CGe4Si (P3m1, trigonal), under an applied pressure of 6 GPa / HISS / density of states within about 0.2 eV of the Fermi level: 0.030 states/eV per atom
Cu3Ti-type Cu3Sn / HISS / density of states within about 0.2 eV of the Fermi level: 0.185 states/eV per atom
AgPdSn (R-3m, rhombohedral) / DFT (r2SCAN) / density of states within about 0.2 eV of the Fermi level: 0.368 states/eV per atom / Drude plasma energy (mean over directions): 5.913 eV / Drude plasma energy (in the basal plane): 6.571 eV / Drude plasma energy (along c): 4.304 eV / resistivity times mean free path, ρλ (mean over directions): 12.71 10⁻¹⁶ Ω m² / resistivity times mean free path, ρλ (in the basal plane): 10.72 10⁻¹⁶ Ω m²
TeY5 (P4/mmm, tetragonal) / HISS / density of states within about 0.2 eV of the Fermi level: 1.324 states/eV per atom
AsCuGeS (R3m, rhombohedral) / vdW-DF-cx / density of states within about 0.2 eV of the Fermi level: 0.080 states/eV per atom
Ga3NPAs (P3m1), at 10 GPa / HLE17 / density of states within about 0.2 eV of the Fermi level: 0.073 states/eV per atom
SnTi2Zn (I4/mmm, tetragonal) / DFT (PBEsol) / density of states within about 0.2 eV of the Fermi level: 0.753 states/eV per atom / mean Fermi velocity: 3.331 10⁵ m/s / shear modulus (Hill average): 66.10 GPa / Young's modulus (Hill average): 167.8 GPa / elastic constant C11: 173.6 GPa / elastic constant C12: 93.06 GPa
C49 Si2Zr / r2SCAN+rVV10 / density of states within about 0.2 eV of the Fermi level: 0.228 states/eV per atom
MgNbCu4 (F-43m), on the lattice of MgZrCu4 / r2SCAN-L / density of states within about 0.2 eV of the Fermi level: 0.859 states/eV per atom
CSbSc2 (P63/mmc, hexagonal) / MS1 / density of states within about 0.2 eV of the Fermi level: 0.284 states/eV per atom
NbW5Ta2 (I4/mmm), on the lattice of NbW5Mo2 / hybrid DFT (HSE06) / density of states within about 0.2 eV of the Fermi level: 0.430 states/eV per atom
Sn2Te (P63/mmc), on the lattice of Pt2Te / optB86b-vdW / density of states within about 0.2 eV of the Fermi level: 0.493 states/eV per atom
Ca3EuZn2 (P4mm, tetragonal) / hybrid DFT (HSE06) / density of states within about 0.2 eV of the Fermi level: 0.564 states/eV per atom / spin polarisation near the Fermi level: 17.04 % / shear modulus (Hill average): 15.34 GPa / Young's modulus (Hill average): 37.62 GPa / elastic constant C11: 41.22 GPa / elastic constant C12: 12.43 GPa
Nb3In (Pm-3n), at 12 GPa / hybrid DFT (HSE06) (remark: doubtful: differences from other cells or methods may come from unequal k-meshes, smearings or other settings) / density of states within about 0.2 eV of the Fermi level: 1.163 states/eV per atom
Au5Cu3 (P4/mmm) / TM / density of states within about 0.2 eV of the Fermi level: 0.305 states/eV per atom
MoZn3 (Pmm2, orthorhombic) / mBEEF / density of states within about 0.2 eV of the Fermi level: 0.347 states/eV per atom / mean Fermi velocity: 4.380 10⁵ m/s
CuPSnTe (R3m, rhombohedral), lattice parameters set to CuSnAsTe values / vdW-DF-cx / density of states within about 0.2 eV of the Fermi level: 0.285 states/eV per atom / mean Fermi velocity: 4.029 10⁵ m/s
InNY3 (Pm-3m, cubic) / rMS-RPBEl / density of states within about 0.2 eV of the Fermi level: 0.403 states/eV per atom
HfSe2Te2Ti (P-3m1, trigonal) / HSE06+D3(BJ) / density of states within about 0.2 eV of the Fermi level: 0.288 states/eV per atom
IrCu3 (P-6m2) / DFT (PBEsol) / density of states within about 0.2 eV of the Fermi level: 0.646 states/eV per atom / shear modulus (Hill average): 78.42 GPa / Young's modulus (Hill average): 209.5 GPa / elastic constant C11: 361.2 GPa / elastic constant C12: 184.9 GPa / elastic constant C13: 125.6 GPa
H2TeTi (R-3m, rhombohedral) / TM / density of states within about 0.2 eV of the Fermi level: 0.188 states/eV per atom
La5Te (P4/mmm), on the lattice of Y5Te / HISS / density of states within about 0.2 eV of the Fermi level: 0.811 states/eV per atom
Nb2Si6Ti (C222, orthorhombic) / hybrid DFT (HSE06) / density of states within about 0.2 eV of the Fermi level: 0.203 states/eV per atom
Co2NbRh (P4/mmm, tetragonal) / SG4 / density of states within about 0.2 eV of the Fermi level: 0.856 states/eV per atom / mean Fermi velocity: 3.127 10⁵ m/s / Drude plasma energy (mean over directions): 4.803 eV / Drude plasma energy (in the basal plane): 4.729 eV / Drude plasma energy (along c): 4.948 eV / resistivity times mean free path, ρλ (mean over directions): 9.186 10⁻¹⁶ Ω m²